Computed values

| Compound | Case | Theory | Remark | out-of-plane E-field in the film (negative if depolarizing) [MV/cm] |
|---|---|---|---|---|
| short-circuited CoSi2/o-Hf0.5Zr0.5O2/CoSi2 heterostructure (polar Pca2_1 phase, Si-terminated electrodes, all layers (111)-oriented) | 6 cation planes across the film, ordered alloy configuration, misfit taken up by straining the fluorite-type CoSi2, abrupt single-domain approximation, P measured from cubic fluorite | r²SCAN+rVV10 | not checked against measurements | 0.0 |